## zinc-blende GaAs, biaxial ε$_{∥}$ = +1%, (110) plane
PBE+D3 results
remark: doubtful: the gap is so narrow that the bands may be crossed or inverted
theoretical band gap: 0.1 eV
experimental value: unstrained GaAs (sphalerite, F-43m): band gap = 1.42 eV (298 K)

## fluorite-type SiO$_{2}$
B3LYP results
theoretical band gap: 3.9 eV
experimental value: SiO2 (phase not stated): band gap = 8.6 eV (bulk)

## cubic SnSi$_{7}$ [P$\bar{4}$3m]
GW (G0W0@PBEsol) results
theoretical band gap: 0.6 eV

## MnB2 [P6/mmm]
SCAN results
remark: not the ground state
theoretical band gap: 0.0 eV
experimental value: band gap = 0 eV (a metal, no gap)